DFT results

- ordered PbS0.8Se0.2 in R-3m: DFT-r2SCAN average volume per atom 27 A^3/atom
- ordered Ge0.75Si0.25 in P3m1: AM05 average volume per atom 22 A^3/atom
- AlGa2InP4 in Amm2: DFT-HSE06 average volume per atom 22 A^3/atom
- Pd3TeSe in R3: vdW-DF average volume per atom 22 A^3/atom
- Sn3Si2Ge in Imm2, -1.5% biaxial strain in the (001) plane: DFT-r2SCAN average volume per atom 27 A^3/atom
- Ag4KCsRb2S4 in C2/m: HISS average volume per atom 27 A^3/atom
- SnTi2PbO6 in Amm2, +1.2% biaxial strain in the (001) plane: mBEEF average volume per atom 14 A^3/atom
- magnesium metastannate in P2_1/m, +1.5% biaxial strain in the (001) plane: r²SCAN+D3(BJ) average volume per atom 14 A^3/atom